DFT results

DFT (PBEsol) run on rhombohedral HfO8Ti3 (R-3m) finished: D_calc = 6.553 g/cm³, mean nearest-neighbor separation = 2.044 Å, unit-cell edge length a = 3.457 Å, unit-cell parameter c = 33.07 Å, average distance from the Ti site to its 8 nearest neighbors = 2.081 Å
DFT (PBEsol) run on rhombohedral indium trifluoride (R-3c), relaxed from the R32 structure finished: D_calc = 4.777 g/cm³, mean nearest-neighbor separation = 2.079 Å, unit-cell edge length a = 5.340 Å, unit-cell parameter c = 14.51 Å, d_min(In–any atom) = 2.079 Å; vs expt.: density = 4.39 g/cm³ (hexagonal, 298 K), a = 5.419, c = 14.43 Å (VF3 type)
DFT (PBE) run on tetragonal Co2DyGeSn (I4mm) finished: D_calc = 8.750 g/cm³, mean nearest-neighbor separation = 2.521 Å, unit-cell edge length a = 4.077 Å, unit-cell parameter c = 10.77 Å, average distance from the Dy site to its 12 nearest neighbors = 3.173 Å
PBE+D3(BJ) run on trigonal S3Se5Sn4 (P3m1) finished: D_calc = 5.803 g/cm³, mean nearest-neighbor separation = 2.744 Å, unit-cell edge length a = 3.748 Å, unit-cell parameter c = 22.72 Å, average distance from the Sn site to its 6 nearest neighbors = 2.753 Å